Calculated properties

According to DFT-r2SCAN, Sn-doped Σ9 (221)[1-10] symmetric tilt grain boundary of fcc Rh (most favorable segregation site, 1 solute per 0.87 nm²) has a d_min(Sn-Rh) at the Sn solute of 2.67 angstrom, a Bader charge of solute Sn of 0.84 e and a Voronoi volume of the Sn solute of 15.4 Å3.